First-principles data

Formula, Case, Method, Remark, Decadic logarithm of the uptake rate ratio r(Cu(111))/r(SiOCH) at 150 °C, Decadic logarithm of the uptake rate ratio r(Cu(111))/r(SiOCH) at 250 °C, Decadic logarithm of the uptake rate ratio r(Cu(111))/r(SiOCH) at 350 °C
"bare Cu(111) versus methylated amorphous SiO2 (a model of SiOCH), with 2.8 Si-CH3 and 1.4 OH per nm²", "initial uptake of pentakis(dimethylamido)tantalum after the inhibitor acetylacetone (enol) (100 Pa; a layer with a one-molecule gap in each cell wherever it stays), precursor at 10 Pa", transition-state theory on r2SCAN+rVV10 (no better than guessing on published processes), "this method missed its lab check on sticking probabilities; first steps on ideal surfaces, not a film's selectivity; one patch of a glass that a learned potential made; the slab may have a lower form; this approach missed its lab check on selectivity; uptake on Cu(111) may be too high", -1.4, -2.2, -2.7